Au5Zn4Bi [P4/mmm, no. 123] | r2SCAN meta-GGA | ΔE_f -0.1 eV per atom
V6Mo5Fe [Immm, no. 71] | r2SCAN meta-GGA | ΔE_f -0.1 eV per atom
ScIrZn [Cmcm, no. 63] | r2SCAN meta-GGA | ΔE_f -0.8 eV per atom
Mn5Se8 [F-43m, no. 216] | r2SCAN meta-GGA | ΔE_f -0.7 eV per atom
Li3Nd2YSe6 [C2/m] | r2SCAN meta-GGA | ΔE_f -1.9 eV per atom
C8H8DyNO9 [P-1, no. 2] | r²SCAN+rVV10 | ΔE_f -1.1 eV per atom
BaCaPb [Pnma, no. 62] | r2SCAN meta-GGA | ΔE_f -0.8 eV per atom
La3Ni4Sn4 [Immm] | r2SCAN meta-GGA | ΔE_f -0.6 eV per atom
CsRbAu4P2 [I-4m2] | r²SCAN+rVV10 | ΔE_f -0.4 eV per atom
Rh5Be6Zn [Immm, no. 71] | r2SCAN meta-GGA | ΔE_f -0.6 eV per atom
BiZnF5 [C2/c, no. 15] | r2SCAN meta-GGA | ΔE_f -2.5 eV per atom
FeIrO4 [I41md, no. 109] | r²SCAN+U | ΔE_f -1.2 eV per atom
Sr2Ir2Ge2B [C2/m] | r2SCAN meta-GGA | ΔE_f -0.7 eV per atom
BaCaPt10 [Pmmm, no. 47] | r2SCAN meta-GGA | ΔE_f -0.6 eV per atom
LiEuBi [Pnma, no. 62] | r²SCAN+rVV10 | ΔE_f -1.0 eV per atom
Nb4Re [R-3m] | r2SCAN meta-GGA | ΔE_f -0.2 eV per atom
Cu5Au4Zn [C2/m, no. 12] | r2SCAN meta-GGA | ΔE_f -0.1 eV per atom
HoAu [Cmcm, no. 63] | r2SCAN meta-GGA | ΔE_f -1.0 eV per atom
Ba2GaSn3 [Pmm2, no. 25] | r2SCAN meta-GGA | ΔE_f -0.6 eV per atom
Ni5Ga6 [Immm, no. 71] | r2SCAN meta-GGA | ΔE_f -0.4 eV per atom
W2Mn2Fe2GaAl [P-4m2] | r2SCAN meta-GGA | ΔE_f 0.0 eV per atom
K3HCl2 [P-3m1, no. 164] | r²SCAN+rVV10 | ΔE_f -1.6 eV per atom
SrPaBr6 [C2/c] | r²SCAN+rVV10 | ΔE_f -1.9 eV per atom
V2CrPd [P4/mmm] | r2SCAN meta-GGA | ΔE_f -0.1 eV per atom